Calculated properties

Q: What does r2SCAN's bands fitted to HSE06's (with spin-orbit coupling) give for Ba3Sn2P4 (space group P21/c)?
A: The input bandgap (HSE06+SOC) is 1.34 eV.

Q: What does strained cells' levels (r2SCAN, without spin-orbit coupling) give for MgHgSe2 (space group Pmn21)?
A: The CBM deformation potential E_def is 3.5 eV.

Q: What does hybrid DFT (HSE06) give for Na3LiWO5 (space group P-1)?
A: The calculated lowest direct bandgap is 5.05 eV.

Q: What does DFT (r2SCAN) give for Pd2Te (space group Pnma)?
A: The plasma frequency anisotropy ωp,mid/ωp,max along the principal axes is 0.82, the integrated solar absorptance A_sol of an optically flat surface is 41 %, the T_vis (daylight, 10 nm thick film) is 35 %, the Q_LSP (−ε′/ε″) at 633 nm is 0.36, the optical reflectivity at a wavelength of 633 nm is 56 % and the reflectance contrast between polarisations at 633 nm is 6 points.